Simulation summary

Q: What does SevenNet-l3i5 (machine-learned potential) give for CrCdKBr$_{6}$ (P312) (-1% biaxial strain parallel to (0001))?
A: The volume is 34.2 Å³/atom.

Task: estimate the rVV10 result for Nb2SSeTe2 (P3m1) (-0.5% biaxial strain in the (0001) plane).
Answer: volume 24.8 Å³/atom